Task: estimate the a collision-limit estimate on ωB97M-V//PBE0-D3(BJ) with Lindemann falloff result for the gas-phase reaction dmbd → CH3C(CH2)C(CH2)CH2 + H (dmbd: 2,3-dimethylbutadiene) (remark: not checked against measurements).
Answer: upper-limit log10 k (k in s⁻¹) at 300 °C with 100 Pa of N2 as bath gas -16.9

Task: estimate the a collision-limit estimate on ωB97M(2)//PBE0-D3(BJ) with Lindemann falloff result for the gas-phase reaction CH3CH(CH3)CH2CH(CH3)CH3 → CH3CH(CH3)CH2CHCH3 + CH3 (remark: not checked against measurements).
Answer: upper-limit log10 k (k in s⁻¹) at 300 °C with 100 Pa of N2 as bath gas -13.8

Task: estimate the a collision-limit estimate on ωB97M(2)//PBE0-D3(BJ) with Lindemann falloff result for the gas-phase reaction Rh(EtCp)(chd) → Rh(cyclo[CH2CHCHCHCHCH])(EtCp) + H (chd: 1,3-cyclohexadiene) (remark: not checked against measurements).
Answer: upper-limit log10 k (k in s⁻¹) at 300 °C with 100 Pa of N2 as bath gas -14.8

Task: estimate the a collision-limit estimate on PBE0-D3(BJ) with Lindemann falloff result for the gas-phase reaction MoF4 → MoF3 + F (remark: not checked against measurements).
Answer: upper-limit log10 k (k in s⁻¹) at 300 °C with 100 Pa of N2 as bath gas -22.8

Task: estimate the a collision-limit estimate on PBE0-D3(BJ) with Lindemann falloff result for the gas-phase reaction Al(C2H5)2Br → Al(C2H5)2 + Br (remark: not checked against measurements).
Answer: upper-limit log10 k (k in s⁻¹) at 300 °C with 100 Pa of N2 as bath gas -22.4

Q: What does a collision-limit estimate on ωB97M(2)//PBE0-D3(BJ) with Lindemann falloff give for the gas-phase reaction cymene → cyclo[C(CH3)CHCHC(CHCH3)CHCH] + CH3 (cymene: p-cymene) (remark: not checked against measurements)?
A: The upper-limit log10 k (k in s⁻¹) at 300 °C with 100 Pa of N2 as bath gas is -10.8.

Task: estimate the a collision-limit estimate on ωB97M-V//PBE0-D3(BJ) with Lindemann falloff result for the gas-phase reaction CH2CCO → CH2C + CO (remark: not checked against measurements).
Answer: upper-limit log10 k (k in s⁻¹) at 300 °C with 100 Pa of N2 as bath gas -1.8

Task: estimate the a collision-limit estimate on ωB97M-V//PBE0-D3(BJ) with Lindemann falloff result for the gas-phase reaction CH3C(CH3)C(CH3)CH3 → CH3C(CH3)CCH3 + CH3 (remark: not checked against measurements).
Answer: upper-limit log10 k (k in s⁻¹) at 300 °C with 100 Pa of N2 as bath gas -17.4

Task: estimate the a collision-limit estimate on PBE0-D3(BJ) with Lindemann falloff result for the gas-phase reaction MoO2Br → MoOBr + O (remark: not checked against measurements).
Answer: upper-limit log10 k (k in s⁻¹) at 300 °C with 100 Pa of N2 as bath gas -39.2

Q: What does a collision-limit estimate on ωB97M-V//PBE0-D3(BJ) with Lindemann falloff give for the gas-phase reaction MoOBr3 → MoOBr2 + Br (remark: not checked against measurements)?
A: The upper-limit log10 k (k in s⁻¹) at 300 °C with 100 Pa of N2 as bath gas is -7.2.

Task: estimate the a collision-limit estimate on PBE0-D3(BJ) with Lindemann falloff result for the gas-phase reaction AlH(CH3)Br → AlH(CH3) + Br (remark: not checked against measurements).
Answer: upper-limit log10 k (k in s⁻¹) at 300 °C with 100 Pa of N2 as bath gas -22.6

Task: estimate the transition-state theory on PBE0-D3(BJ) with Lindemann falloff result for the gas-phase reaction Ir(MeCp)(chd) → IrH(chd) + cyclo[C(CH2)CHCHCHCH] (chd: 1,3-cyclohexadiene) (remark: the same calculation in ωB97M-V missed its lab check on main-group rates; the saddle lies below the separated products; a bond opens before this saddle, over an unknown barrier).
Answer: upper-limit log10 k (k in s⁻¹) at 300 °C with 100 Pa of N2 as bath gas -14.9

Q: What does transition-state theory on PBE0-D3(BJ) with Lindemann falloff give for the gas-phase reaction Al(C2H5)2(EtCp) → Al(C2H5)2(CH3) + cyclo[C(CH2)CHCHCHCH] (remark: the same calculation in ωB97M-V missed its lab check on main-group rates; a bond opens before this saddle, over an unknown barrier)?
A: The upper-limit log10 k (k in s⁻¹) at 300 °C with 100 Pa of N2 as bath gas is -4.5.

Task: estimate the a collision-limit estimate on ωB97M-V//PBE0-D3(BJ) with Lindemann falloff result for the gas-phase reaction Mo(CH2CHCH2)Cp(CO)2 → MoCp(CO)2 + CH2CHCH2 (remark: not checked against measurements; a ground state's spin is unsure).
Answer: upper-limit log10 k (k in s⁻¹) at 300 °C with 100 Pa of N2 as bath gas -9.7

Q: What does a collision-limit estimate on ωB97M-V//PBE0-D3(BJ) with Lindemann falloff give for the gas-phase reaction MoF5 → MoF4 + F (remark: not checked against measurements)?
A: The upper-limit log10 k (k in s⁻¹) at 300 °C with 100 Pa of N2 as bath gas is -18.1.

Q: What does a collision-limit estimate on r²SCAN-D4//PBE0-D3(BJ) with Lindemann falloff give for the gas-phase reaction Co(acac)2 → Co(acac) + acac (acac: acetylacetonate) (remark: not checked against measurements)?
A: The upper-limit log10 k (k in s⁻¹) at 300 °C with 100 Pa of N2 as bath gas is -18.7.

Task: estimate the a collision-limit estimate on ωB97M-V//PBE0-D3(BJ) with Lindemann falloff result for the gas-phase reaction Cu(hfac)(cod) → Cu(hfac) + cod (cod: 1,5-cyclooctadiene, hfac: hexafluoroacetylacetonate) (remark: not checked against measurements).
Answer: upper-limit log10 k (k in s⁻¹) at 300 °C with 100 Pa of N2 as bath gas 3.7

Task: estimate the a collision-limit estimate on CCSD(T)//PBE0-D3(BJ) with Lindemann falloff result for the gas-phase reaction WOF2 → WOF + F (remark: not checked against measurements; the products need a change of spin).
Answer: upper-limit log10 k (k in s⁻¹) at 300 °C with 100 Pa of N2 as bath gas -39.1

Task: estimate the a collision-limit estimate on CCSD(T)//PBE0-D3(BJ) with Lindemann falloff result for the gas-phase reaction CH3CH(CH3)CHC(CH3)CH3 → CH3C(CH3)CHC(CH3)CH3 + H (remark: not checked against measurements).
Answer: upper-limit log10 k (k in s⁻¹) at 300 °C with 100 Pa of N2 as bath gas -15.6

Task: estimate the transition-state theory on PBE0-D3(BJ) with Lindemann falloff result for the gas-phase reaction Co(Me-amd)2 → Co(Me-amd)(CH3) + CH3NCNCH3 (Me-amd: N,N'-dimethylacetamidinate) (remark: the same calculation in ωB97M-V missed its lab check on main-group rates; the saddle lies below the separated products; a ground state's spin is unsure; a bond opens before this saddle, over an unknown barrier).
Answer: upper-limit log10 k (k in s⁻¹) at 300 °C with 100 Pa of N2 as bath gas -7.4

Q: What does a collision-limit estimate on ωB97M(2)//PBE0-D3(BJ) with Lindemann falloff give for the gas-phase reaction Al(CH3CH(CH2)CH3)2Cp → Al(CH3CH(CH2)CH3)2 + Cp (remark: not checked against measurements)?
A: The upper-limit log10 k (k in s⁻¹) at 300 °C with 100 Pa of N2 as bath gas is -11.3.

Q: What does a collision-limit estimate on PBE0-D3(BJ) with Lindemann falloff give for the gas-phase reaction MoCp(CO)2(NO) → MoCp(CO)2 + NO (remark: not checked against measurements; a ground state's spin is unsure)?
A: The upper-limit log10 k (k in s⁻¹) at 300 °C with 100 Pa of N2 as bath gas is -11.8.

Q: What does a collision-limit estimate on CCSD(T)//PBE0-D3(BJ) with Lindemann falloff give for the gas-phase reaction CoCl2 → CoCl + Cl (remark: not checked against measurements; a large T1 diagnostic)?
A: The upper-limit log10 k (k in s⁻¹) at 300 °C with 100 Pa of N2 as bath gas is -27.5.

Task: estimate the a collision-limit estimate on ωB97M-V//PBE0-D3(BJ) with Lindemann falloff result for the gas-phase reaction Ni(CO)4 → Ni(CO)3 + CO (remark: not checked against measurements; unsure, as CCSD(T) disagrees).
Answer: upper-limit log10 k (k in s⁻¹) at 300 °C with 100 Pa of N2 as bath gas 5.4